Computed values

crystal & symmetry & theory & remark & result \\
\hline
Ti$_2$Ni$_2$GaBi & #122 & DFT-HSE06 & - & theoretical direct band gap 0.59 eV; theoretical SOC-corrected band gap 0.59 eV; theoretical lowest direct bandgap including spin-orbit interaction 0.59 eV \\
RbLaCuO$_3$ & #12 & DFT-HSE06 & - & theoretical direct band gap 3.39 eV \\
Ag$_2$HgSiTe$_4$ & #121 & r2SCAN+rVV10 & - & theoretical direct band gap 0.23 eV; theoretical SOC-corrected band gap 0.00 eV \\
RbCdBe$_2$F$_8$ & #12 & DFT-r2SCAN & - & theoretical direct band gap 1.29 eV \\
C18H20Cd2N10O12 & P-1 & DFT-HSE06 & - & theoretical direct band gap 4.16 eV; theoretical SOC-corrected band gap 4.13 eV \\
Rb$_2$PbSnO$_4$ & #31 & DFT-r2SCAN & - & theoretical direct band gap 2.99 eV; theoretical SOC-corrected band gap 2.84 eV \\
K$_3$TcO$_5$ & #152 & DFT-HSE06 & - & theoretical direct band gap 3.42 eV; theoretical SOC-corrected band gap 3.38 eV \\
PbBiO(AsO4) & C2/m & DFT-HSE06 & - & theoretical direct band gap 3.79 eV; theoretical SOC-corrected band gap 3.53 eV; theoretical lowest direct bandgap including spin-orbit interaction 3.56 eV \\
C$_{10}$H$_{12}$O$_{14}$Y$_2$ & #2 & DFT-HSE06 & - & theoretical direct band gap 5.49 eV; theoretical SOC-corrected band gap 5.49 eV \\
Rb$_2$Mg$_3$GeP$_4$ & #21 & DFT-HSE06 & - & theoretical direct band gap 2.02 eV; theoretical SOC-corrected band gap 1.64 eV \\
ordered Cd$_{0.75}$Zn$_{0.25}$Te & #215 & DFT-HSE06 & - & theoretical direct band gap 1.71 eV; theoretical SOC-corrected band gap 1.41 eV; theoretical lowest direct bandgap including spin-orbit interaction 1.41 eV \\
Tl$_6$PoO$_{12}$ & #148 & DFT-HSE06 & - & theoretical direct band gap 0.34 eV; theoretical SOC-corrected band gap 0.35 eV; theoretical lowest direct bandgap including spin-orbit interaction 0.35 eV \\
Li$_4$TaVO$_6$ & #5 & DFT-HSE06 & - & theoretical direct band gap 2.93 eV; theoretical SOC-corrected band gap 2.93 eV \\
PmMo$_3$(BO$_3$)$_4$ & #155 & DFT-HSE06 & 4f levels left out & theoretical direct band gap 3.99 eV \\
K$_3$Li$_2$ZnF$_8$ & #12 & DFT-HSE06 & - & theoretical direct band gap 2.56 eV \\
Li4SiSe4 & Cmcm & DFT-HSE06 & - & theoretical direct band gap 3.17 eV; theoretical SOC-corrected band gap 2.91 eV \\